1. LuSc3(BO3)4 (space group P-1): r2SCAN meta-GGA effective mass of electrons 1.90 m₀
2. BaMgPt (space group P4/nmm, no. 129): r2SCAN meta-GGA Mg quadrupolar coupling constant CQ (absolute value) 2.55 MHz, highest-frequency Mg NQR line 0.765 MHz